DFT results

BV₂ [P3̄m1], lattice parameters set to CV₂ values | PBEsol | resistivity times mean free path, ρλ (in the basal plane) 7.120 10⁻¹⁶ Ω m² | resistivity times mean free path, ρλ (along c) 14.66 10⁻¹⁶ Ω m²
w-aluminum nitride | PBE | hole mass (harmonic mean over directions) 0.649 m_e
ordered Sn₀.₅Ge₀.₅ [P3̄m1] | PBEsol (remark: without LO-TO splitting) | highest zone-center phonon frequency 228 cm-1
TiWAlC [P63mc] | PBE | volume 13.5 Å³/atom